Simulation summary

formula  system  method  remark  result
non-crystalline SiO₂ with 4.1 surface OH groups per square nanometer  reaction [C5H9O2]* + Ru(EtCp)2 → EtCp* + [C5H9O2]Ru(EtCp) (Ru(EtCp)2 = bis(ethylcyclopentadienyl)ruthenium) at a full inhibitor layer of pivalic acid (bound by tBuCOOH + OH* → C5H9O2* + H2O; 2.8 per nm²), less one molecule per cell,, 1.45 nm² supercell  optB88-vdW//r²SCAN+rVV10  not checked against measurements; from a constrained structure, not a true saddle; one patch of a glass that a learned potential made; the slab has a lower form  transition-state energy (relative to the separated reactants) 3.73 eV; activation barrier (from the adsorbed state) 5.02 eV
clean Ru(0001) surface  reaction [C2H5O]* + HfI4 → I* + [C2H5O]HfI3 at a full inhibitor layer of ethanol (bound by EtOH → C2H5O* + ½ H2; 5.7 per nm²), 1.57 nm² supercell  rev-vdW-DF2//r²SCAN+rVV10  not checked against measurements; a lower path may exist; from a constrained structure, not a true saddle; the top may be a constrained point on the way into the layer  transition-state energy (relative to the separated reactants) 0.66 eV
non-crystalline HfO₂ with 6.7 surface OH groups per square nanometer  reaction O-H* + HfCp(NMe2)3 → O-Hf(C5H5)(NMe2)2* + HNMe2 (HfCp(NMe2)3 = (cyclopentadienyl)tris(dimethylamido)hafnium) at a full inhibitor layer of acetic acid (bound by AcOH + OH* → C2H3O2* + H2O; 6.7 per nm²), less one molecule per cell,, 1.19 nm² supercell  HSE06-D3(BJ)//r²SCAN+rVV10  not checked against measurements; a surface atom is drawn up, over an unknown barrier; from a constrained structure, not a true saddle; one patch of a glass that a learned potential made; the top may be a constrained point on the way into the layer  transition-state energy (relative to the separated reactants) 1.88 eV; shift of the transition-state energy by the inhibitor (inhibited less uninhibited surface, each at its best site) 3.63 eV
clean W(110) surface  reaction [C5H4N]* + Hf(OtBu)4 → OtBu* + [C5H4N]Hf(OtBu)3* (Hf(OtBu)4 = tetrakis(tert-butoxo)hafnium) at a full inhibitor layer of pyridine (bound by pyridine → C5H4N* + ½ H2; 4.7 per nm²), less one molecule per cell,, 1.48 nm² supercell  rev-vdW-DF2//r²SCAN+rVV10  not checked against measurements; from a constrained structure, not a true saddle  transition-state energy (relative to the separated reactants) 3.15 eV; activation barrier (from the adsorbed state) 4.28 eV
amorphous Si₄₂C₁₀O₆₄ cell representing H-free SiOC with 9 at.% C  reaction Si-O + HCl → Si-Cl + H-O of one molecule with one Si-O bond, min. found across such bonds  PBE0-D3(BJ) on r²SCAN+rVV10 geometries  barely checked against measurements; the glass is a bond-switching model; probably about 0.2 eV too low, to judge by coupled cluster on molecules  transition-state energy (relative to the free gas and the empty glass) 0.13 eV
clean Mo(110) surface  reaction [C6H5N]H* + SiH2(NEt2)2 → [C6H5N]SiH2(NEt2)* + HNEt2 (SiH2(NEt2)2 = bis(diethylamino)silane) at a full inhibitor layer of aniline (bound by aniline → C6H6N* + ½ H2; 2.6 per nm²), 1.54 nm² supercell  optB88-vdW//r²SCAN+rVV10  not checked against measurements; an unconfirmed saddle  transition-state energy (relative to the separated reactants) 0.70 eV; activation barrier (from the adsorbed state) 1.62 eV
amorphous Si3N4 with 4.3 NH2 and 4.3 NH per nm²  reaction [C5H7O2]* + Hf(NEtMe)4 → NEtMe* + [C5H7O2]Hf(NEtMe)3 (Hf(NEtMe)4 = tetrakis(ethylmethylamido)hafnium) at a full inhibitor layer of acetylacetone (enol) (bound by Hacac + NH2* → C5H7O2* + NH3; 3.4 per nm²), less one molecule per cell,, 1.16 nm² cell  optB88-vdW//r²SCAN+rVV10  not checked against measurements; from a constrained structure, not a true saddle; its edge-sharing tetrahedra may be unusually reactive; one patch of a glass that a learned potential made; the slab has a lower form  transition-state energy (relative to the separated reactants) 2.55 eV
clean TiN(100)  reaction [C4H9S]* + Hf(NMe2)4 → NMe2* + [C4H9S]Hf(NMe2)3 (Hf(NMe2)4 = tetrakis(dimethylamido)hafnium) at a full inhibitor layer of butanethiol (bound by BuSH → C4H9S* + ½ H2; 5.6 per nm²), less one molecule per cell,, 1.78 nm² supercell  r²SCAN+rVV10  not checked against measurements; from a constrained structure, not a true saddle; the reference layer relaxed to a lower form  transition-state energy (relative to the separated reactants) 2.55 eV
clean Pt(111) surface  reaction Ru(tmm)(CO)3 → Ru(tmm)(CO)2* + CO* (Ru(tmm)(CO)3 = tricarbonyl(trimethylenemethane)ruthenium) at a full inhibitor layer of trimethoxy(propyl)silane (bound by Si(nPr)(OMe)3 → SiC6H15O3* + ½ H2; 1.8 per nm²), 1.67 nm² supercell  rev-vdW-DF2//r²SCAN+rVV10  not checked against measurements; from a constrained structure, not a true saddle; the inhibitors move aside, over an unknown barrier; the top may be a constrained point on the way into the layer  transition-state energy (relative to the separated reactants) -0.48 eV; shift of the transition-state energy by the inhibitor (inhibited less uninhibited surface, each at its best site) 2.52 eV
amorphous Al2O3 with 7.2 OH per nm²  reaction O-H* + MoOCl4 → O-MoOCl3* + HCl at a full inhibitor layer of butylphosphonic acid (bound by BuPO3H2 + OH* → PC4H10O3* + H2O; 5.4 per nm²), 1.11 nm² cell  optB88-vdW//r²SCAN+rVV10  not checked against measurements; from a constrained structure, not a true saddle; one patch of a glass that a learned potential made; the reference layer relaxed to a lower form; the slab has a lower form  transition-state energy (relative to the separated reactants) 8.49 eV; activation barrier (from the adsorbed state) 9.17 eV; shift of the transition-state energy by the inhibitor (inhibited less uninhibited surface, each at its best site) 9.69 eV
amorphous Nb2O5  reaction Nb-O + H2O → Nb-OH + H-O of one molecule with one Nb-O bond, mean over 3 typical bonds  r²SCAN on r²SCAN+rVV10 geometries  barely checked against measurements; a learned potential made the glass; probably about 0.2 eV too low, to judge by coupled cluster on molecules; the search is unsure in glasses with a metal; at some sites the attacked bond doesn't fully break  transition-state energy (relative to the free gas and the empty glass) 0.75 eV
m-ZrO₂(1̄11) hydroxylated with 4.5 bridging OH nm⁻²  reaction MoCl5 → MoCl4* + Cl*, 1.33 nm² supercell  rev-vdW-DF2//r²SCAN+rVV10  r2SCAN+rVV10 missed its lab check on barriers; an unconfirmed saddle; other bonds change too; the saddle may be that of another motion  transition-state energy (relative to the separated reactants) -2.48 eV